First-principles data

formula  space group  case  method  phonon-limited electrical resistivity at 300 K (r2SCAN, including any spin-orbit correction) [μΩ-cm]  r2SCAN electron mean free path at 300 K, including any spin-orbit correction [nm]
Sc2GaAl5  P4/mmm  spin-orbit: if heavy  phonons alone in r²SCAN, at 300 K  7.43  19.4